When ScTaO4 in Cmc21 (at 3 GPa) is calculated with PBEsol, the cell length a is 3.714 Å, the b is 15.38 Å, the c is 5.155 Å, the crystallographic density Dx is 6.539 g cm⁻³, the mean nearest-neighbour (NN) spacing is 1.945 Å and the min. O–1NN distance is 1.839 Å.

We ran LDA on Cu₂SSe in P3m1 (+1.5% biaxial strain in the (0001) plane) and found that its cell length a is 3.842 Å, its c is 16.52 Å, its crystallographic density Dx is 5.619 g cm⁻³, its mean nearest-neighbour (NN) spacing is 2.259 Å, its min. Cu–1NN distance is 2.219 Å and its longest Cu–neighbour distance in the first coordination sphere is 2.352 Å.

When Pb₂SeTe in Pm (+1.5% biaxial strain in the (010) plane) is calculated with r2SCAN, the cell length a is 7.905 Å, the b is 4.452 Å, the c is 11.24 Å, the crystallographic density Dx is 7.819 g cm⁻³, the mean nearest-neighbour (NN) spacing is 3.065 Å and the min. Se–1NN distance is 2.966 Å.

When Ti₃MoN₂ in Imm2 is calculated with r2SCAN, the cell length a is 4.170 Å, the b is 4.175 Å, the c is 8.593 Å, the crystallographic density Dx is 5.940 g cm⁻³, the mean nearest-neighbour (NN) spacing is 2.026 Å and the min. Ti–1NN distance is 1.983 Å.